{"formula": "pristine bixbyite Y₂O₃(111)", "case": "etch step CH2F2(g) → CH2F (on 1 O and 1 Y) + F (on 3 Y) (CH2F2 breaking its C-F bond), 1.94 nm² slab model", "xc": "r2SCAN+rVV10", "remark": "charges from the smooth valence density", "transition-state Bader charge q of the reacting yttrium atom [e]": 2.22, "transition-state Bader charge q of the reacting oxygen atom [e]": -1.34, "transition-state Bader charge q of the reacting carbon atom [e]": 0.69, "transition-state Bader charge q of the reacting fluorine atom [e]": -0.78}